Computed values

At the PBEsol level, AlIn$_{2}$As$_{2}$N (#44) shows a K$_{0}$ of 80 GPa.
According to PET-OMat-S (machine-learned potential), SrZrPd2 (P4/mmm) has a lowest q = 0 optical phonon frequency ν$_{opt}$ (minus sign if imaginary) of 60.29 cm^-1.
At the PBEsol level, Pb$_{2}$GeSSe$_{2}$ (#44) shows an E$_{form}$ of -0.4 eV per atom.
According to r2SCAN+D3(BJ), K2RhO2F (P-3m1) has a cell volume per atom of 14 Å^3/atom.
At the HSE06 level, Zn$_{2}$Au$_{2}$La (#139) (+0.5% axial strain in the [001] direction) (remark: without LO-TO splitting) shows a maximum zone-center phonon frequency (no LO-TO splitting) of 157 cm^-1.
At the RPA@r2SCAN level, GaZr$_{2}$N (#160) shows an E$_{form}$ of -1.2 eV per atom.
According to r²SCAN, SnTaV$_{2}$ (#63) (-2.25% equibiaxial strain in (001)) has a longest Ta–neighbour distance in the first coordination sphere of 3.339 Å and a (001) out-of-plane strain of 1.744 %.
According to MACE-MPA-0 (machine-learned potential), InFeMn$_{2}$ (#123) (remark: doubtful: it relaxed to a cell whose proportions differ from the given one's by over 8%) has a G$_{VRH}$ of 58.80 GPa, an E$_{Hill}$ of 149.2 GPa, an elastic stiffness coefficient c$_{11}$ of 153.3 GPa, an elastic stiffness coefficient c$_{12}$ of 83.70 GPa, an elastic stiffness coefficient c$_{13}$ of 87.82 GPa and an elastic stiffness coefficient c$_{33}$ of 141.6 GPa.
At the HSE06 level, Pb2Zn2SeSTe2 (Pm) (on the lattice of Pb2Sn2SeSTe2) (remark: doubtful: a control may not isolate what it is meant to, or may not be quite as described) shows a computed E$_{gap}$ of 0.9 eV.
At the PBEsol+D3 level, CsKBrI (R3m) (+1% uniaxial strain along [0001]) shows an elastic strain energy of 0.156 meV/atom and a longitudinal stress in uniaxial tension (+) or compression (−) of 0.119 GPa.
According to r2SCAN+D4, Li$_{6}$PO$_{5}$I (#216) has a computed E$_{gap}$ of 6.1 eV.
According to HSE12, Fe$_{2}$Mn$_{4}$Si$_{3}$Ge$_{3}$ (#44) has a computed E$_{gap}$ of 0.0 eV.
According to PET-OMat-S+D3(BJ) (machine-learned potential), MoN$_{2}$ (#194) (under 10 GPa pressure) has a lattice thermal conductivity at 300 K, averaged over x, y and z of 180.4 W/m-K, a lattice thermal conductivity perpendicular to the c axis at 300 K of 184.0 W/m-K, a c-axis component of the lattice thermal conductivity tensor at 300 K of 173.2 W/m-K and an isotopically pure lattice thermal conductivity κ$_{pure}$ at 300 K, averaged over x, y and z of 292.9 W/m-K.
At the r2SCAN+SOC level, AuPdCa$_{2}$P$_{2}$ (#38) shows a cell volume per atom of 20 Å^3/atom.
According to vdW-DF2, Zn$_{3}$AuSr (#107) has a cell volume per atom of 24 Å^3/atom.
At the r²SCAN level, Zn$_{2}$HgBeS$_{4}$ (#121) shows a CBM effective mass of 0.23 m_e.
According to PET-OMAD-S (machine-learned potential), ZnRhTi$_{2}$ (#225) has a K$_{0}$ of 155 GPa.
At the PBEsol level, As$_{2}$SiO$_{5}$ (#36) (remark: doubtful) shows a cell volume per atom of 14 Å^3/atom.
At the PBEsol level, TiGe (#198) (lattice parameters set to CrGe values) shows a density of electronic states g(E) within roughly 0.2 eV on either side of the Fermi level of 0.760 states/eV per atom.
At the PBEsol level, B$_{3}$N$_{2}$P (#21) shows a CBM effective mass of 0.35 m_e.
At the PBEsol level, AlYO$_{3}$ (#167) (+2.4% equibiaxial strain in (0001)) shows a lowest q = 0 optical phonon frequency ν$_{opt}$ (minus sign if imaginary) of 58.11 cm^-1.
At the HSE06 level, ordered Cd$_{0.5}$Zn$_{0.5}$Te (#26) shows a cell volume per atom of 32 Å^3/atom.
At the MGGAC level, AgIr$_{2}$Ru$_{3}$ (#156) shows a density of electronic states g(E) within roughly 0.2 eV on either side of the Fermi level of 0.951 states/eV per atom.
According to r2SCAN+SOC, Nb2Pt3Zn (P4/mmm) has a cell volume per atom of 15 Å^3/atom.